Simulation summary

Within scalar-relativistic MP2, a free pair of neutral magnesium and osmium atoms (lowest electronic state found, spin-unrestricted) (remark: unlike r2SCAN's) is found to have a net number of unpaired electrons at 1.4 Å of 0.00.
Within scalar-relativistic CCSD(T), a free pair of neutral lithium and xenon atoms (lowest electronic state found, spin-unrestricted) (remark: less sure, as one determinant describes the pair poorly; unlike r2SCAN's) is found to have a net number of unpaired electrons at 0.1 Å of 1.
Within scalar-relativistic MP2, a free pair of neutral magnesium and argon atoms (lowest electronic state found, spin-unrestricted) (remark: unlike r2SCAN's) is found to have a net number of unpaired electrons at 0.4 Å of 2 and a net number of unpaired electrons at 0.6 Å of 0.00.
Within scalar-relativistic r2SCAN, a free pair of neutral phosphorus and chlorine atoms (lowest electronic state found, spin-unrestricted) (remark: spin-contaminated, so the true ground state's may differ) is found to have a net number of unpaired electrons at 0.4 Å of 0.00, a net number of unpaired electrons at 0.45 Å of 0.00, a net number of unpaired electrons at 0.5 Å of 0.00, a net number of unpaired electrons at 0.6 Å of 0.00 and a net number of unpaired electrons at 0.7 Å of 0.00.